Task: estimate the r2SCAN meta-GGA result for the (001) surface of Cu2HgSiTe2Se2 in C2.
Answer: γ$_{surf}$ 0.35 J/m^2

Q: What does r2SCAN meta-GGA give for the (11-2) surface of ScTi2O5 in C2/c?
A: The γ$_{surf}$ is 1.20 J/m^2.

Q: What does r2SCAN+rVV10 give for CO$_2$ (111) in Pa$\bar{3}$, No. 205?
A: The γ$_{surf}$ is 0.13 J/m^2.

Task: estimate the r2SCAN meta-GGA result for Mg$_{16}$TeS$_{15}$ (110) in I$\bar{4}$3m, No. 217 (remark: perhaps lowered by a distortion).
Answer: γ$_{surf}$ 0.91 J/m^2

Task: estimate the r2SCAN meta-GGA result for ScIrAl (110) in Pnma, No. 62.
Answer: γ$_{surf}$ 1.77 J/m^2

Q: What does r2SCAN meta-GGA give for Be$_2$Sn$_2$AsP$_3$ (210) in C2, No. 5?
A: The γ$_{surf}$ is 0.99 J/m^2.

Task: estimate the r2SCAN+rVV10 result for NaPH$_2$ (100) in C2/c, No. 15.
Answer: γ$_{surf}$ 0.21 J/m^2

Task: estimate the r2SCAN meta-GGA result for B2 PdBe (210).
Answer: γ$_{surf}$ 1.91 J/m^2

Q: What does r2SCAN meta-GGA give for TbFe₂GeN (1 1 0) in Cmcm, no. 63?
A: The γ$_{surf}$ is 1.88 J/m^2.

Task: estimate the r2SCAN+D4 result for HgAs$_2$ (211) in I4$_1$22, No. 98.
Answer: γ$_{surf}$ 0.42 J/m^2

Q: What does r2SCAN+rVV10 give for In$_5$As$_3$Se$_3$ (001) in Cm, No. 8 (remark: may be polar)?
A: The γ$_{surf}$ is 0.70 J/m^2.

Task: estimate the r2SCAN meta-GGA result for ZrTi$_3$N$_4$ (01$\bar{1}$8) in R$\bar{3}$m, No. 166.
Answer: γ$_{surf}$ 1.44 J/m^2